Simulation summary

According to transition-state theory on rev-vdW-DF2//r2SCAN+rVV10 (no better than guessing on published processes), the initial uptake of tetrakis(dimethylamido)hafnium after the inhibitor 3-hexyne (100 Pa; a layer with a one-molecule gap in each cell wherever it stays) on adsorbate-free C54-TiSi₂(001) with respect to amorphous HfO₂ with 6.7 surface OH groups/nm² (10 Pa precursor partial pressure) (remark: this method missed its lab check on sticking probabilities; first steps on ideal surfaces, not a film's selectivity; one patch of a glass that a learned potential made; the slab has a lower form; this approach missed its lab check on selectivity; uptake on TiSi2(001) is rough) has a log10(rate on TiSi₂(001) / rate on HfO₂) at 150 °C of -6.4, a log10(rate on TiSi₂(001) / rate on HfO₂) at 250 °C of -7.3 and a log10(rate on TiSi₂(001) / rate on HfO₂) at 350 °C of -7.7.